ωB97X-D3(BJ) gives gaseous WOBr4⁻ (doublet, anion of: tetrabromooxotungsten) a Hirshfeld partial charge on tungsten of 0.43 e, a Hirshfeld partial charge on oxygen of -0.30 e, a Hirshfeld net atomic charge on each bromine of -0.28 e, a Hirshfeld atomic spin population of tungsten of 0.82, a Hirshfeld atomic spin population of oxygen of -0.03 and a Hirshfeld Nα − Nβ for each Br atom of 0.05.
ωB97X-D3(BJ) gives gaseous WBr6⁺ (doublet, rearranged, cation of: tungsten hexabromide) a Hirshfeld partial charge on tungsten of 0.40 e, a min. signed Hirshfeld charge on one Br atom of 0.05 e, a maximum Hirshfeld partial charge among the Br atoms of 0.19 e, a Hirshfeld atomic spin population of tungsten of 0.74, a least positive Hirshfeld spin population of any bromine atom of 0.00 and a highest Hirshfeld atomic spin density on any Br atom of 0.10.
ωB97X-D3(BJ) predicts that gaseous WCl5(OH2)⁻ (triplet, anion of: aquapentachlorotungsten) has a Hirshfeld partial charge on tungsten of 0.32 e, a min. signed Hirshfeld charge on one Cl atom of -0.35 e, a maximum Hirshfeld partial charge among the Cl atoms of -0.22 e, a Hirshfeld charge on the aqua ligand of 0.14 e, a Hirshfeld atomic spin population of tungsten of 1.57 and a least positive Hirshfeld spin population of any chlorine atom of 0.05.
ωB97X-D3(BJ) gives gaseous W(CO)4(OH2)⁻ (doublet, anion of: aquatetracarbonyltungsten) a Hirshfeld partial charge on tungsten of -0.06 e, a lowest CO ligand charge (Hirshfeld) of -0.31 e, a most positive Hirshfeld charge on a single CO ligand of -0.26 e, a Hirshfeld charge on the aqua ligand of 0.17 e, a Hirshfeld atomic spin population of tungsten of 0.40 and a min. Hirshfeld spin on one CO ligand of -0.04.
ωB97X-D3(BJ) predicts that gaseous WCl5(PMe3) (name: pentachloro(trimethylphosphine)tungsten) has a Hirshfeld partial charge on tungsten of 0.41 e, a min. signed Hirshfeld charge on one Cl atom of -0.19 e, a maximum Hirshfeld partial charge among the Cl atoms of -0.10 e, a Hirshfeld charge on the trimethylphosphine ligand of 0.33 e, a Hirshfeld atomic spin population of tungsten of 0.74 and a least positive Hirshfeld spin population of any chlorine atom of -0.01.
ωB97X-D3(BJ) gives gaseous WO2(NH2)⁺ (singlet, cation of: amidodioxotungsten) a Hirshfeld partial charge on tungsten of 1.25 e, a Hirshfeld net atomic charge on each oxygen of -0.21 e and a Hirshfeld fragment charge of the amide (NH2) ligand of 0.18 e.
ωB97X-D3(BJ) gives gaseous WCl(NH2)⁻ (quartet, anion of: amidochlorotungsten) a Hirshfeld partial charge on tungsten of -0.32 e, a Hirshfeld partial charge on chlorine of -0.41 e, a Hirshfeld fragment charge of the amide (NH2) ligand of -0.27 e, a Hirshfeld atomic spin population of tungsten of 2.87, a Hirshfeld atomic spin population of chlorine of 0.08 and a Hirshfeld spin population of the amido group of 0.06.
ωB97X-D3(BJ) predicts that gaseous WO2(OEt)2 (name: diethoxodioxotungsten) has a Hirshfeld partial charge on tungsten of 0.87 e, a q_Hirshfeld of each terminal O on the central W of -0.37 e and a Hirshfeld charge on each ethoxo ligand of -0.07 e.
ωB97X-D3(BJ) gives gaseous WO2F⁻ (singlet, anion of: fluorodioxotungsten) a Hirshfeld partial charge on tungsten of 0.24 e, a Hirshfeld net atomic charge on each oxygen of -0.47 e and a Hirshfeld partial charge on fluorine of -0.29 e.
ωB97X-D3(BJ) predicts that gaseous WO2(OH)2⁺ (doublet, cation of: dihydroxodioxotungsten) has a Hirshfeld partial charge on tungsten of 1.13 e, a minimum Hirshfeld atomic charge among terminal O atoms on the central W of -0.17 e, a highest Hirshfeld (stockholder) charge on a single-atom oxygen ligand of the tungsten center of -0.05 e, a Hirshfeld partial charge of each hydroxide ligand of 0.04 e, a Hirshfeld atomic spin population of tungsten of -0.06 and a lowest Hirshfeld spin on a single terminal O at the W centre of 0.19.
ωB97X-D3(BJ) predicts that gaseous WCp(CO)2⁻ (triplet, anion of: dicarbonyl(cyclopentadienyl)tungsten) (remark: a ground state's spin is unsure) has a Hirshfeld partial charge on tungsten of 0.04 e, a Hirshfeld charge of the cyclopentadienyl ligand of -0.32 e, a lowest CO ligand charge (Hirshfeld) of -0.37 e, a most positive Hirshfeld charge on a single CO ligand of -0.35 e, a Hirshfeld atomic spin population of tungsten of 1.23 and a total Hirshfeld spin population of the C5H5 fragment of 0.15.
ωB97X-D3(BJ) gives gaseous WCp2H⁺ (triplet, cation of: bis(cyclopentadienyl)hydridotungsten) a Hirshfeld partial charge on tungsten of 0.41 e, a q_Hirshfeld per Cp ligand of 0.33 e, a Hirshfeld charge of the lone H atom attached to the central W atom of -0.06 e, a Hirshfeld atomic spin population of tungsten of 1.61, a Hirshfeld spin population on each cyclopentadienyl ligand of 0.18 and a Hirshfeld spin density on the terminal H of the central W atom of 0.02.
ωB97X-D3(BJ) predicts that gaseous WF5(SMe) (name: pentafluoro(methanethiolato)tungsten) has a Hirshfeld partial charge on tungsten of 0.86 e, a min. signed Hirshfeld charge on one F atom of -0.20 e, a maximum Hirshfeld partial charge among the F atoms of -0.15 e and a Hirshfeld charge on the methanethiolato ligand of 0.02 e.
ωB97X-D3(BJ) predicts that gaseous WF5(NH2) (name: amidopentafluorotungsten) has a Hirshfeld partial charge on tungsten of 0.92 e, a min. signed Hirshfeld charge on one F atom of -0.21 e, a maximum Hirshfeld partial charge among the F atoms of -0.16 e and a Hirshfeld fragment charge of the amide (NH2) ligand of 0.01 e.
ωB97X-D3(BJ) gives gaseous W(CO)2(NH3) (name: amminedicarbonyltungsten) a Hirshfeld partial charge on tungsten of 0.13 e, a lowest CO ligand charge (Hirshfeld) of -0.24 e, a most positive Hirshfeld charge on a single CO ligand of -0.19 e, a Hirshfeld fragment charge of the coordinated ammonia molecule of 0.31 e, a Hirshfeld atomic spin population of tungsten of 1.77 and a min. Hirshfeld spin on one CO ligand of 0.05.
ωB97X-D3(BJ) predicts that gaseous WS3⁻ (doublet, anion of: tungsten trisulfide) has a Hirshfeld partial charge on tungsten of 0.24 e, a Hirshfeld net atomic charge on each sulfur of -0.41 e, a Hirshfeld atomic spin population of tungsten of 1.08 and a Hirshfeld Nα − Nβ for each S atom of -0.03.
ωB97X-D3(BJ) gives gaseous W(OMe)4⁺ (doublet, cation of: tetramethoxotungsten) a Hirshfeld partial charge on tungsten of 0.92 e, a net Hirshfeld charge per methoxo group of 0.02 e, a Hirshfeld atomic spin population of tungsten of 0.77 and a ρ_spin(Hirshfeld) per OMe ligand of 0.06.
ωB97X-D3(BJ) gives gaseous W(NMe2)⁻ (quintet, anion of: (dimethylamido)tungsten) a Hirshfeld partial charge on tungsten of -0.59 e, a net charge on the dimethylamino ligand from Hirshfeld population analysis of -0.41 e, a Hirshfeld atomic spin population of tungsten of 3.85 and a spin population (Hirshfeld) on N(CH3)2 of 0.15.
ωB97X-D3(BJ) gives gaseous WHF2⁺ (triplet, cation of: difluorohydridotungsten) a Hirshfeld partial charge on tungsten of 1.13 e, a Hirshfeld partial charge on hydrogen of 0.01 e, a Hirshfeld net atomic charge on each fluorine of -0.07 e, a Hirshfeld atomic spin population of tungsten of 1.97, a Hirshfeld atomic spin population of hydrogen of 0.01 and a Hirshfeld Nα − Nβ for each F atom of 0.01.
ωB97X-D3(BJ) predicts that gaseous W(CO)4(PH3) (name: tetracarbonyl(phosphine)tungsten) has a Hirshfeld partial charge on tungsten of 0.08 e, a lowest CO ligand charge (Hirshfeld) of -0.14 e, a most positive Hirshfeld charge on a single CO ligand of -0.04 e and a sum of Hirshfeld atomic charges over the phosphine ligand of 0.20 e.
ωB97X-D3(BJ) gives gaseous WI (name: tungsten monoiodide) a Hirshfeld partial charge on tungsten of 0.18 e, a Hirshfeld partial charge on iodine of -0.18 e, a Hirshfeld atomic spin population of tungsten of 4.82 and a Hirshfeld atomic spin population of iodine of 0.18.
ωB97X-D3(BJ) predicts that gaseous W(NtBu)⁺ (quartet, cation of: (tert-butylimido)tungsten) has a Hirshfeld partial charge on tungsten of 0.84 e, a total Hirshfeld charge of the NC(CH₃)₃ imido fragment of 0.16 e, a Hirshfeld atomic spin population of tungsten of 3.16 and a Hirshfeld spin population on the NtBu ligand of -0.15.
ωB97X-D3(BJ) predicts that gaseous WOCl4(OH2)⁺ (doublet, cation of: aquatetrachlorooxotungsten) has a Hirshfeld partial charge on tungsten of 0.68 e, a Hirshfeld charge of the lone O atom attached to the central W atom of -0.17 e, a min. signed Hirshfeld charge on one Cl atom of 0.03 e, a maximum Hirshfeld partial charge among the Cl atoms of 0.10 e, a Hirshfeld charge on the aqua ligand of 0.25 e and a Hirshfeld atomic spin population of tungsten of 0.01.
ωB97X-D3(BJ) gives gaseous WF5(OH) (name: pentafluoro(hydroxo)tungsten) a Hirshfeld partial charge on tungsten of 0.96 e, a Hirshfeld net atomic charge on each fluorine of -0.18 e and a hydroxo ligand Hirshfeld charge q(OH) of -0.03 e.